oxygen vacancy (V_O) in amorphous indium zinc oxide with In:Zn = 1:2, 156-atom supercell, sample 5 / HSE06 + transition-state theory with r2SCAN prefactors (remark: a learned potential made the glass; not checked against measurements; corrected for the glass's own relaxation) / base-10 logarithm of the defect diffusivity in cm²/s at 200 °C, Fermi energy at the conduction band edge, with trapping at charge 0: -15.7 / base-10 logarithm of the defect diffusivity in cm²/s at 400 °C, Fermi energy at the conduction band edge, with trapping at charge 0: -11.0